Computed values

| compound | space group | theory | result |
|---|---|---|---|
| TaPtSe3Te | #8 | r2SCAN+D3(BJ) | density of states within about 0.2 eV of the Fermi level 0.553 states/eV per atom |
| Zr4In2AlGa | #123 | PET-MAD-S 1.6 (machine-learned potential) | volume 20.4 Å³/atom |